Computed values

HfO2 (polar orthorhombic Pca2₁) doped with Er on 6.25% of the cation sublattice and charge-balanced by vacancies on 1.56% of O sites, (111) thin film, in-plane biaxial strain +2%, one Hf30Er2O63 quasirandom supercell, homogeneous ferroelectric switching along the polar/spacer layer-exchange path by HSE06 on r²SCAN+rVV10 geometries (remark: not checked against measurements; may be too low, as this method's own top may lie elsewhere; another path to the same state is lower) → polarization switching barrier 41.1 meV per formula unit
polar orthorhombic (Pca21) ZrO2, (011) film at +3% biaxial strain, uniform polarization reversal through the tetragonal structure by LDA (remark: not checked against measurements; the tetragonal structure is distorted) → polarization switching barrier 45.7 meV per formula unit, switched charge density along c divided by two (Ps) 49.0 μC/cm2
polar orthorhombic HfO2 doped with 3.12% Sr (cation-site basis) with both compensating (1.56%) and uncompensated (3.12%) vacancies on the O sites, unstressed, one Hf31SrO61 SQS, +P to −P along the lowest unconstrained path located, 32 f.u. switched by r²SCAN+rVV10 (remark: not checked against measurements; may be too high; the saddle is unconfirmed; a path that begins at a vacancy wasn't tried) → polarization switching barrier 62.0 meV per formula unit
ZrO2 (polar orthorhombic Pca2₁) doped with Be on 3.12% of the cation sublattice and charge-balanced by vacancies on 1.56% of O sites, (001) film with εxx = εyy = -2% in the film plane, one Zr31BeO63 SQS supercell, homogeneous reversal via space group Pbcm, O atoms traversing the cation planes by r²SCAN+rVV10 (remark: not checked against measurements) → polarization switching barrier 120.9 meV per formula unit, E_reversed − E_initial (dopants fixed in place) 11.1 meV per formula unit, switched charge density along c divided by two (Ps) 68.6 μC/cm2
In/La co-substituted wurtzite AlN with cation-site fractions of 4.17% In and 4.17% La, unstressed, one Al44In2La2N48 SQS, +P to −P along the lowest unconstrained path located, 48 f.u. switched by r²SCAN (remark: not checked against measurements) → polarization switching barrier 75.9 meV per formula unit
Sr-doped wurtzite Zn0.67Mg0.33O with Sr on 16.7% of cation sites, unstressed, one Zn24Mg16Sr8O48 SQS, +P to −P along the lowest unconstrained path located, 48 f.u. switched by HSE06 on r²SCAN+rVV10 geometries (remark: not checked against measurements) → polarization switching barrier 25.1 meV per formula unit